First-principles data

We ran LDA on r²SCAN+rVV10 geometries on the short-circuited Ru/wz-Al0.67Sc0.33N/Ru heterostructure with all layers (0001)-oriented (8 cation planes thick, ordered alloy with zigzag chains of the rarer cation, hcp Ru strained to fit the film, abrupt single-domain model, with 1 N added for each outermost cation at its top interface, polarized away from the top interface) (remark: not checked against measurements; includes any change in the interface's reconstruction) and found that its energy change from the stoichiometric interface (relative to N2 at 0 K, uncorrected) is 0.12 eV per N added.